DFT results

According to r2SCAN ΔSCF on r2SCAN+rVV10 geometries, an F atom (bonded to S; F-S 1.57 Å; one of 2 alike) of intact adsorbed SF4 on amorphous HfO2 with 6.7 OH per nm² (coverage 0.84 per nm²) (remark: its lab check passed, but had no case like this; one small patch, and a learned potential made the glass; less sure, as electrons probably drifted into a level that the hole pulls down) has a BE(F 1s) relative to E<sub>vac</sub> of the surface prior to adsorption (single-line experimental calibration) of 692.96 eV.
At the r2SCAN ΔSCF on r2SCAN+rVV10 geometries level, an F atom (in F4Mo; bonded to Mo, and to Al of the surface; F-Mo 2.17 Å, F-surface Al 1.79 Å; one of 2 alike) of reacted MoF6 (split into F4Mo (on Al and N) and 2 × F (on Al)) on clean AlN(10-10) surface (surface coverage 1.08 nm⁻²) (remark: its lab check passed, but had no case like this; other products may be lower; less sure, as electrons probably drifted into a level that the hole pulls down) shows a BE(F 1s) relative to E<sub>vac</sub> of the surface prior to adsorption (single-line experimental calibration) of 690.68 eV.